P4O10 (R3, rhombohedral) by G0W0 from r²SCAN → least direct gap by G0W0 from r2SCAN 10.14 eV, excess of the least direct gap over the band gap by G0W0 from r2SCAN 0.13 eV
CsPO3 (Pnma, orthorhombic), start: r²SCAN by G0W0 from r²SCAN → least direct gap by G0W0 from r2SCAN 8.49 eV, excess of the least direct gap over the band gap by G0W0 from r2SCAN 0.06 eV
Mg5Te4S (I-4, tetragonal), start: r²SCAN by G0W0 from r²SCAN → least direct gap by G0W0 from r2SCAN 4.13 eV, excess of the least direct gap over the band gap by G0W0 from r2SCAN 0.00 eV
Li5MgAl3TiF20 (Cmm2, orthorhombic) by G0W0 from r²SCAN → least direct gap by G0W0 from r2SCAN 9.56 eV, excess of the least direct gap over the band gap by G0W0 from r2SCAN 0.00 eV
SnGe7P16 (Pm, monoclinic) by G0W0 from r²SCAN → least direct gap by G0W0 from r2SCAN 1.95 eV, excess of the least direct gap over the band gap by G0W0 from r2SCAN 0.04 eV
RbTlI4 (Pnna, orthorhombic), start: r²SCAN by G0W0 from r²SCAN → least direct gap by G0W0 from r2SCAN 3.45 eV, excess of the least direct gap over the band gap by G0W0 from r2SCAN 0.00 eV
TiGeNOF9 (P212121, orthorhombic), start: r²SCAN by G0W0 from r²SCAN → least direct gap by G0W0 from r2SCAN 7.68 eV, excess of the least direct gap over the band gap by G0W0 from r2SCAN 0.01 eV
Tm3ScS6 (C2/m, monoclinic) by G0W0 from r²SCAN (remark: 4f levels left out) → least direct gap by G0W0 from r2SCAN 3.27 eV, excess of the least direct gap over the band gap by G0W0 from r2SCAN 0.50 eV